DFT results

1. Ag2Cr2SnS6 [C2/m]: MACE-MPA-0 (machine-learned potential) formation energy -0.45 eV per atom
2. triclinic InGa4AlAs3N3 [P1]: DFT-LDA (remark: doubtful: it includes the strain energy of another functional's geometry) formation energy -0.47 eV per atom
3. tetragonal Ti4Ru5Sn [P4/mmm]: HSE06 hybrid DFT (remark: doubtful: it includes the strain energy of another functional's geometry) formation energy -0.89 eV per atom
4. Mg2HgO3 [C2/m]: MACE-MPA-0+D3(BJ) (machine-learned potential) formation energy -1.96 eV per atom
5. monoclinic In2ZrSe3 [P21/m]: r²SCAN+rVV10+SOC (remark: doubtful: it includes the strain energy of another functional's geometry) formation energy -0.95 eV per atom
6. Ba5SrTa2N6 [Amm2]: BLYP (remark: doubtful: it includes the strain energy of another functional's geometry) formation energy -1.19 eV per atom
7. rhombohedral ZrTiNi2Ge2 [R3m]: DFT-LDA (remark: doubtful: it includes the strain energy of another functional's geometry) formation energy -0.80 eV per atom
8. monoclinic BaCaSr2Zn2Bi4 [Cm]: PBEsol+D3(BJ) (remark: doubtful: it includes the strain energy of another functional's geometry) formation energy -0.66 eV per atom
9. YNbSi [P4/nmm]: DFT-LDA (remark: doubtful: it includes the strain energy of another functional's geometry) formation energy -0.67 eV per atom
10. monoclinic Cs2Tl3Cl5 [C2/m]: HSE06 hybrid DFT formation energy -1.47 eV per atom
11. trigonal RhPd [P3m1]: PET-OMat-S (machine-learned potential) formation energy 0.04 eV per atom
12. cubic InNiSb [F-43m]: DFT (PBEsol) formation energy -0.18 eV per atom